| formula | space group | theory | square root of the per-axis mean-square displacement (MSD) of Zn at 298 K [Å] | square root of the per-axis mean-square displacement (MSD) of Mn at 298 K [Å] | square root of the per-axis mean-square displacement (MSD) of Al at 298 K [Å] | square root of the per-axis mean-square displacement (MSD) of Se at 298 K [Å] |
|---|---|---|---|---|---|---|
| ZnMnAl4Se8 | P-4, #81 | r2SCAN+rVV10 | 0.114 | 0.116 | 0.102 | 0.103 |